Computed values

formula  system  functional  remark  Bader effective charge of titanium in the ground state [e]  Ti Bader charge (core-hole state, incl. hole charge) [e]
bare TiN(100)  surface Ti atom (bonded to 5 N, and to C of the adsorbate; 0.1 Å below the adsorbate-free surface's top heavy atom; one of 2 alike) beside the adsorbed product of the step RuCp2 → Ru(C5H5)* + C5H5*, coverage 0.86 per nm²  r²SCAN on r²SCAN+rVV10 geometries  the product may have lower forms  1.84  1.47